Calculated properties

compound, space group, functional, remark, ΔH_mix relative to TaTiCo6 (Pmm2) and TaTiRu6 (Pmm2) [meV per atom]
TaTiCo5Ru, Pmm2, r2SCAN+rVV10, doubtful: it includes the strain energy of another functional's geometry, 108.3